DFT results

an O vacancy near the interface of HfO2 on GaAs(110), 0.0 Å into the GaAs from interface 1, the upper (110) face of GaAs against HfO2, at a site bonded to 1 Ga + 1 Hf
functional: HSE06
remark: one site in one model; this method missed its lab check
one third of the trace of the 69Ga hyperfine tensor A, atom with the most spin, charge state -1: -319.3 MHz

an N vacancy with added H near the interface of Al2SiO5 on GaN(0001), 1.5 Å into the GaN from interface 1, the Ga face, (0001), of GaN against Al2SiO5
functional: HSE06
remark: one site in one model; its depth differs with its charge; this method missed its lab check
one third of the trace of the 69Ga hyperfine tensor A, atom with the most spin, charge state -1: 2359.7 MHz

Ga replacing As near the interface between an Al2O3 overlayer and cation-terminated In0.5Ga0.5As(001), d = 2.6 Å from interface 1 on the In0.5Ga0.5As side, upper In0.5Ga0.5As (001) face with cation termination contacting Al2O3, 2×Ga + 2×In coordination
functional: HSE06
remark: one site in one model; its depth differs with its charge; this method missed its lab check
one third of the trace of the 69Ga hyperfine tensor A, atom with the most spin, charge state +1: 1532.2 MHz

an O vacancy near the interface of amorphous SiO2 on β-Ga2O3(-201), 0.9 Å into the β-Ga2O3 from interface 2, at a site bonded to 3 Ga
functional: HSE06
remark: one site in one model; this method missed its lab check
one third of the trace of the 69Ga hyperfine tensor A, atom with the most spin, charge state +1: 2441.1 MHz